Computed values

Al3NP2 in P3m1, No. 156
functional: HSE
calculated minimum direct band gap: 0.931 eV